Computed values

| Compound | Space group | Case | Functional | Remark | Result |
|---|---|---|---|---|---|
| perovskite LuCrO3 | - | - | r2SCAN+U | - | atomic volume 10.6 Å³ per atom |
| cubic Ga7 Ni3 | #229 | (110) surface, non-spin-polarized | r2SCAN meta-GGA | - | workfunction 4.39 eV |
| monoclinic B2 La4 N5 | #12 | (110) surface | r2SCAN meta-GGA | - | E_surf 1.08 J/m2 |
| triclinic Ag16 Cu8 O32 Os1 P7 | #1 | - | r2SCANh | the magnetic order is undecided | magnetic moment 0.02 μB/atom |
| tetragonal Ge1 Pt3 | #140 | (101) surface | r2SCAN meta-GGA | on (101), next to Pt | dissociation barrier of adsorbed CH4 (r2SCAN) 0.73 eV; Ea(CH4(g) dissociative adsorption, r2SCAN) 0.648 eV; CH4 dissociated-state energy with the fragments next to each other (r2SCAN meta-GGA) -0.02 eV; TS energy for CH4 bond scission calculated with the r2SCAN meta-GGA 0.65 eV |
| tetragonal La1 Pt2 Si2 | #129 | (101) surface | r2SCAN+rVV10 | - | workfunction 3.04 eV |
| monoclinic Ba1 Be1 O4 Si1 | #8 | (010) surface | HSE06, as a correction to r2SCAN | - | depth of the HSE06 conduction band minimum below the vacuum level 2.08 eV; HSE06 depth of the valence band maximum below the vacuum level 8.40 eV |
| L12 PdCu3 | Pm-3m | - | r2SCAN+rVV10 | - | crystal density 10.09 g/cm3; energy relative to competing phases -10 meV atom⁻¹; cohesive energy (E_coh) 4.31 eV per atom; N(EF) 0.37 per eV per atom |
| monoclinic C1 N1 Sc4 | #12 | - | revTPSS | - | crystal density 3.44 g/cm3; N(EF) 0.48 per eV per atom |
| chalcopyrite MgSiP2 | #122 | gap: HSE06, wavelength: 589, thickness: 500 | r2SCAN with spin-orbit coupling, by independent particles and with the shift to HSE06's gap | - | variation of the optical absorption onset with polarisation (SOC included) 0.27 eV; α at 589 nm with spin–orbit interaction 0 per μm; maximum theoretical photovoltaic efficiency of a 500 nm thick absorber layer including spin-orbit coupling 4.8 %; high-frequency dielectric constant in the independent-particle approximation with spin-orbit coupling 7.67 |
| cubic Ga1 Ni1 Sn1 | #216 | face: (1 0 0) | r2SCAN meta-GGA | - | γ_(100) for the most stable termination 0.64 J/m2; work function of the most stable (100) termination 4.47 eV |
| Pr7Ni8AlBi8 | F-43m | - | HSE06 hybrid DFT | 4f moments left out | magnetic moment 0.00 μB/atom |
| monoclinic As4 Ba3 O19 U2 | #15 | - | r2SCAN+rVV10 | - | magnetic moment 0.00 μB/atom |
| monoclinic Mn2 Rh1 Te6 | #12 | - | r2SCAN+rVV10 | - | atomic volume 25.6 Å³ per atom |
| ZnBe2S3 | Cc | - | HSE06 hybrid DFT | - | theoretical band gap 4.10 eV |
| monoclinic Sn1 Te5 | #10 | - | optB86b-vdW | - | magnetic moment 0.00 μB/atom |